DFT results

When BeZn₃S₄ in P3m1, trigonal is calculated with vdW-DF3-opt2, the theoretical band gap E_g is 2.45 eV.